DFT results

[DFT-HSE06] diamond cubic Si (Fd-3m), substitutional nitrogen neighboring substitutional gold (N_Si–Au_Si), charge +1, spin 1/2, about C1 symmetry, nucleus: Au with 3 Si at 2.42 to 2.44 Å, part of the defect, 2.42 Å from the atom with the most spin (remark: transition-metal guests' couplings missed their lab check; the orbital term is left out, and may be large): A(¹⁹⁷Au) principal value (smallest in magnitude) = -11.5 MHz, ¹⁹⁷Au principal hyperfine coupling constant of intermediate magnitude = -67.0 MHz, principal component of the ¹⁹⁷Au HFC tensor with the largest absolute value = -74.9 MHz, core-polarization part of the isotropic ¹⁹⁷Au hyperfine coupling = -3.23 MHz